Simulation summary

the reaction Ru(acac)2(CO)2* → Ru(CH3C(O)CHC(CH2)O)(acac)(CO)2* + H* on Ru(0001) (acac: acetylacetonate) was studied in RPBE//rev-vdW-DF2, where its transition-state energy relative to the gas-phase reactant equals 0.58 eV.
the gas-phase dissociative ionization e⁻ + Al(iBu)Cl2 → AlCl2⁺ + iBu + 2 e⁻ was studied in CCSD(T)//ωB97X-D3(BJ) (remark: not checked against measurements), where its thermochemical threshold E_th(0 K) equals 11.26 eV.